First-principles data

Al2Ge3O9 (P-1) was studied in r2SCAN, where its crystallographic density Dx equals 5.41 g/cm^3 and its energy of cohesion equals 5.50 eV/atom.

ordered SrGe0.125Si0.875P2 (I-4) was studied in r2SCAN, where its magnetic moment per atom equals 0.00 μB/atom.

Cu16O24PtSi7 (Pm) was studied in B3LYP, where its atomic volume equals 14.2 Å3/atom.

Within r2SCAN, the (001) GeLa3Te2 surface (I4/mmm) is found to have a vacuum work function of 3.10 eV.

Within r2SCAN, CdHfO3 (R3c) is found to have an incompressibility of 187 GPa.

Ca3V17O20 (C2/m) was studied in r²SCAN+U, where its enthalpy of formation equals -2.29 eV/atom.

AsCu3MoSe3 (R3m) was studied in r2SCAN, where its magnetic moment per atom equals 0.00 μB/atom.

As8Si2Sm9 (R-3m) (element: Si) was studied in r2SCAN, where its surface energy γ of the lowest-energy face in its most stable termination equals 0.72 J m⁻², its work function of the most stable termination of the lowest-energy surface equals 3.90 eV and its exposed Si fraction on the most stable surface (top view) equals 11 %.